Pb$_3$SnSe$_3$Te (Amm2), under biaxial strain of -3% in the (001) plane by PET-MAD-S 1.6 (machine-learned potential) => strain energy 14.09 meV per atom, average in-plane stress (tensile positive) -2.538 GPa
V$_6$ReMn (Cmmm) by OFR2 => calculated band-gap energy 0.0 eV
Ru$_{11}$Si$_5$ (Pm-3m) by MS-PBEl (remark: doubtful: it includes the strain energy of another functional's geometry) => formation enthalpy -0.2 eV/atom
C$_4$H$_6$N$_2$Te$_2$Ge (Pmmn), external pressure of 1 GPa by r²SCAN+D3(BJ) => calculated band-gap energy 2.6 eV